* surface-fluorinated monoclinic HfO₂(1̄11) (F coverage: 18.3 atoms/nm²), ligand transfer F* + B(OCH3)3 → OCH3* + BF(OCH3)2, which hands OCH3 to a top Hf atom (originally bonded to 5 F and 3 O), 1.31 nm² cell: r²SCAN+rVV10 (remark: the starting site has a lower form; the surface is metastable, as it has a lower form) q_Bader(Hf, reacting atom) at the TS 2.80 e, q_Bader(F, reacting atom) at the TS -0.84 e, q_Bader(B, reacting atom) at the TS 2.43 e, q_Bader(O, reacting atom) at the TS -1.20 e